| compound | space group | case | functional | remark | result |
|---|---|---|---|---|---|
| m-hafnia | - | Se(O) defect, charge +1, spin 1/2, on the O site with 3 Hf at a mean 2.08 Å, about C1 symmetry, nucleus: O with 3 Hf at 2.05 to 2.25 Å, 2.44 Å from the atom with the most spin | HSE06 | this charge is never the stable one | Fermi contact hyperfine coupling a_iso of ¹⁷O -44.6 MHz; anisotropic ¹⁷O hyperfine coupling constant b (A∥ = a + 2b) -35.2 MHz; oxygen-17 quadrupole coupling constant (QCC) -1.85 MHz; EFG asymmetry parameter η 0.46; spin-up minus spin-down electron count in the atom's Voronoi cell 0.209 electrons; l = 0 projected spin population in the atom's PAW sphere 0.007 electrons |
| alpha-aluminum oxide | - | Mg(Al)–Y(Al) complex, charge +1, spin 1, about C1 symmetry, nucleus: O with 3 Al at 1.89 to 1.95 Å, 1 O at 2.16 Å and 1 Mg at 2.41 Å, 2.76 Å from the atom with the most spin | HSE06 | - | principal component of A(¹⁷O) with the smallest absolute value 17.8 MHz; intermediate-magnitude principal value of the ¹⁷O hyperfine tensor 20.1 MHz; ¹⁷O HFC principal value A_ii (greatest in magnitude) -128 MHz; core-polarization contribution to the ¹⁷O isotropic hyperfine coupling constant 41.9 MHz |
| formation of [Ru(C₆H₄O₂)₃]³⁻ and 2 H₂O from [Ru(C₆H₄O₂)₂(H₂O)₂]⁻ and C₆H₄O₂²⁻ in water | - | ligand, in any protonation state: catecholate | ωB97M-V/SMD//B3LYP-D4 with 12 explicit outer waters | this method missed its lab check; the method's mean absolute error on like measurements is 2.5 log units | common logarithm of the equilibrium binding constant at 25 °C 8.1; standard reaction free energy ΔG° at 25 °C -46.0 kJ mol⁻¹ |
| α-cristobalite SiO2(101) with 4.9 single silanols per nm² | - | band of the O-H stretch of OH bonded to Ru (one mode per cell) at the reacting site after the step O-Ru(C5H5)(CO)2* + H2O → O-Ru(OH)(CO)2* + CpH (earlier: RuCpEt(CO)2 binds at O-H and loses Et as C2H6), 1.6 nm² cell | PBEsol | such values missed their lab check in r2SCAN+rVV10; the product may have lower forms | harmonic frequency ω 3716 cm^-1 |
| Mo(N(CH₃)₂)4 adsorbed on Mo(110) at a precoverage of 14.3 Zn per nm² | - | supercell area of 1.75 nm² | r²SCAN+rVV10//rev-vdW-DF2 | the same calculation in rev-vdW-DF2 missed its lab check on clean surfaces; an adsorbed state may be short-lived; it binds differently on the clean surface | adsorption energy penalty vs. the clean surface (positive = weaker binding) 3.29 eV |
| monoclinic ZrO2 | P21/c | Tc on Zr's site, charge -3, spin 1, about C1 symmetry, nucleus: Zr with 7 O at 2.05 to 2.29 Å, 3.19 Å from the atom with the most spin | r²SCAN on HSE06 geometries | this charge is never the stable one; the ground state is unsure | spin-up minus spin-down electron count in the atom's Voronoi cell 0.005 electrons |
| reaction Ru(CH2CHCH2)2(cod)* → Ru(CH2CHCH2)(cod)* + CH2CHCH2* on Ru(0001) precovered with 7.5 NH per nm² | - | 1.59 nm² cell, cod: 1,5-cyclooctadiene | harmonic transition-state theory on rev-vdW-DF2 | this method missed its lab check on clean surfaces' barriers; the layer has a lower arrangement that the search missed; may be too fast, as any rise to the separated fragments isn't counted | log10(k_f/s⁻¹) at 200 °C 0.1; log10(k_f/s⁻¹) at 300 °C 2.5; log10(k_f/s⁻¹) at 400 °C 4.1; log10(s_r) at 300 °C, with s_r the reactive sticking coefficient without blocking by the layer -8.0 |
| macedonite (PTO) | - | Pd(Ti) defect, atoms exchanged with reservoirs of the pure elements | HSE06 | a hybrid suits this metal reservoir poorly; not checked against measurements | formation energy ΔE_f with the Fermi level at the center of the bandgap 8.85 eV; q minimizing the formation energy E_f(q) at E_F = E_g/2 above the VBM -2 e; formation energy E_f of the defect with charge 0 for a Fermi level at the top of the valence band 9.92 eV; formation energy E_f of the defect with charge -1 for a Fermi level at the top of the valence band 10.81 eV; formation energy E_f of the defect with charge -2 for a Fermi level at the top of the valence band 11.96 eV; formation energy E_f of the defect with charge -3 for a Fermi level at the top of the valence band 14.03 eV |
| amorphous phase of In-Ga-Zn-O with 1:3:2 cation stoichiometry | - | Ga atom (bonded to 4 O; 3.61 Å from the defect) at an O vacancy holding one H (charge -1; as H on metal; the missing O was bonded to 2 Ga and 2 Zn; nearest metals Ga at 1.8 Å, Zn at 2.2 Å, Ga at 2.4 Å, Zn at 3.3 Å and Ga at 3.6 Å) | r2SCAN | not checked against measurements; a learned potential made the glass; metals trap two of the electrons, and in HSE06 such forms are almost never as stable as charge +1; without the cell's charged background, about 0.2 eV higher per unit of positive charge; with the core hole its sign may differ | initial-state Ga 1s binding energy relative to the average for gallium in the defect-free film 0.11 eV; Ga 1s binding energy shift in the initial-state approximation, relative to the same atom without the defect 0.20 eV |
| beta-Ga2O3 | C2/m | K on Ga's site, on the Ga site with 6 O neighbours at a mean 2.00 Å, net spin 0 μB at charge 0 and 1 μB at charge -1 | HISS | a lower electronic state was found; one charge is never the lowest (negative U); one vibration describes it poorly; such values missed their lab check | Huang–Rhys factor in charge state 0, starting from the geometry of charge state -1 42; effective vibrational quantum ħΩ at charge 0 along the generalized coordinate Q between charge states 0 and -1 85 meV; effective vibrational quantum ħΩ at charge -1 along the generalized coordinate Q between charge states 0 and -1 37 meV |
| Pt(111)-electrode/monoclinic HfO₂(010)/Pt(111)-electrode structure | - | O atom (bonded to 4 Hf at 2.08 to 2.30 Å; 3.8 Å from the defect's centre; 4.1 Å into the monoclinic HfO2(010) from the electrode's outer plane) at interstitial N (1.2 Å outside the electrode's outer plane) in a stack | PBEsol ΔSCF on r²SCAN geometries | atoms' shifts narrowly missed their lab check; one small model of the interface; the oxide's binding energies are probably too high | O 1s CEBE (zero at E_F, scale calibrated to one measured line) 530.57 eV |
| polar orthorhombic (Pca21) Hf₀.₅Zr₀.₅O₂ with Ga on 12.5% of the cation sites and compensating vacancies on 3.12% of the O sites | - | in-plane lattice fixed to the polar phase's (001) plane at -2% biaxial strain, most stable orientation of this phase, one Hf₁₄Zr₁₄Ga₄O₆₂ special quasirandom structure | LDA | not checked against measurements | relative energy (polar Pca2_1 film = 0) -22.3 meV per formula unit |
| boron nitride | F4̄3m | Mn(B) defect, μ_tot(q = +1) = 3 μB, μ_tot(q = 0) = 4 μB, q = +1 in a metastable atomic configuration | DD-r²SCAN | - | ΔQ (+1/0) 0.90 amu^½ Å; largest atom displacement on changing charge state, +1/0 0.11 Å |
| (111) surface of TiN with a full NH overlayer where the next nitrogen layer would lie | - | surface Ti atom (bonded to 3 N, and to F of the adsorbate; 0.7 Å above the adsorbate-free surface's top heavy atom) beside adsorbed atomic F, adsorbate coverage of 1.08 per nm² | RPBE ΔSCF on r²SCAN+rVV10 geometries | its lab check passed, but had no case like this; an idealized termination; its calibration, in a metal, may not carry over; a bond of the surface opens | binding energy of the Ti 2p3/2 photoemission line (zero at the Fermi level, calibrated using one measured line) 455.74 eV |
| rutile germania | - | Sc(Ge) defect, charge 0, spin 1/2, about Cs symmetry, nucleus: O with 3 Ge at 1.89 to 1.91 Å, 2.61 Å from the atom with the most spin, mean of 2 alike | HSE06 | - | principal component of A(¹⁷O) with the smallest absolute value 1.39 MHz; intermediate-magnitude principal value of the ¹⁷O hyperfine tensor 1.76 MHz; ¹⁷O HFC principal value A_ii (greatest in magnitude) -19.7 MHz; core-polarization contribution to the ¹⁷O isotropic hyperfine coupling constant 5.62 MHz |
| aluminum nitride | - | C(N)–Sc(Al) complex, charge-state-specific ground-state geometry | HSE06 | the pair may not be bound; not checked against measurements | lowest principal value of the force dipole tensor at defect charge q = -1, Fermi level at the top of the valence band (positive when it dilates the crystal) 2.7 eV; middle eigenvalue of the elastic dipole tensor, charge state -1, E_F at the valence band maximum (positive for lattice expansion) 21.5 eV; most positive principal value of the elastic dipole tensor for charge state -1, Fermi level pinned at the VBM (positive for an expansive defect) 21.5 eV |